Computed values

bare W(110), HfCl4 adsorbed on a full inhibitor layer of benzenethiol (bound by PhSH → C6H5* + S* + ½ H2; 2.0 per nm²), 1.48 nm² cell | r2SCAN+rVV10 | shortest distance from the molecule's Hf to an inhibitor's S 2.76 Å | shortest Cl–W distance between the molecule and the surface (Cl in the molecule, W in the surface) 2.57 Å | shortest distance from the molecule's Hf to an inhibitor's C 2.42 Å | height of the precursor's Hf relative to the undisturbed layer's topmost non-H atom 1.2 Å | Bader net charge of the adsorbate -0.14 e